At the HSE06 on r2SCAN geometries level, an O atom (bonded to 3 In and 1 Ga; to 2 In and 2 Ga without the defect; 3.56 Å from the defect) at interstitial H (charge -1; as a hydroxyl; nearest metals In at 2.5 Å, In at 2.7 Å, Ga at 2.9 Å, In at 3.0 Å and Ga at 3.0 Å) in low-density a-InGaZnO4 (ρ = 5.53 g/cm³) (remark: such values missed their lab check; a learned potential made the glass; it may ionize in a larger cell; metals trap two of the electrons, and in HSE06 such forms are almost never as stable as charge +1) shows a ¹⁷O C_Q of 3.76 MHz.